First-principles data

LDA on r2SCAN+rVV10 geometries predicts that an Mg_Al–O_N complex at the 180° domain wall lying in the (10$\bar{1}$0) plane of wurtzite AlN (zigzag inversion domain boundary (IDB*), charge state q = 0, defect at fractional coordinates (0.333, 0.667, 0) and (-0.333, 0.333, 0) of the non-polar parent cell, one defect per 185 Å² of wall, planar wall motion) (remark: not checked against measurements) has a highest overall climb for the wall to pass the defect (easier direction) of 6.012 eV, a highest overall climb for the wall to pass the defect (harder direction) of 6.012 eV and a barrier for the same area of wall without the defect of 5.791 eV.